DFT results

DFT (r2SCAN) run on BaPr2PdO5 (#127) finished: electrons per atom (filled shells, Ba 5p) = 5.9, band centre from the valence band top (filled shells, Ba 5p) = -11.66 eV, electrons per atom (filled shells, Pr 5d) = 1.3, band centre from the valence band top (filled shells, Pr 5d) = -2.78 eV, electrons per atom (filled shells, Pd 4d) = 8.5, band centre from the valence band top (filled shells, Pd 4d) = -2.20 eV
DFT (r2SCAN) run on Fe5Pt4 (#139) finished: resistivity times mean free path along worst axis = 16.4 ×10⁻¹⁶ Ω m², spin polarisation of current = 80 %
DFT (r2SCAN) run on MgMnIr2 (P4/mmm) finished: field gradient Vzz (Mg) = -0.04 ×10²¹ V/m², field gradient Vzz (Mn) = -1.04 ×10²¹ V/m², field gradient's asymmetry (Mn) = 0.25, quadrupole coupling size (Mn) = 8.30 MHz, highest NQR line (Mn) = 2.46 MHz
DFT (r2SCAN) run on CaTi2Pd9 (#123) finished: bulk modulus = 155 GPa